Crystal; System; Functional; Remark; ¹¹⁵In quadrupolar coupling constant C_Q [MHz]
low-density non-crystalline InGaZnO₄ (mass density 5.24 g/cm³); In atom (bonded to 5 O at 2.08 to 2.17 Å), sample 1, generated by quenching, no defect introduced; HSE06 on r2SCAN geometries; "such values missed their lab check, which had only other elements; a learned potential made the glass"; -222